1. an interstitial H2 molecule in amorphous In-Ga-Zn oxide (In:Ga:Zn = 5:1:3), mean over sites beside voids: DFT-HSE06 (remark: a learned potential made the glass; not checked against measurements) smallest single-jump activation barrier for converting H₂ into one metal-coordinated H and one OH (q = 0) 0.43 eV, lowest single-hop migration barrier of H₂ in charge state 0 1.21 eV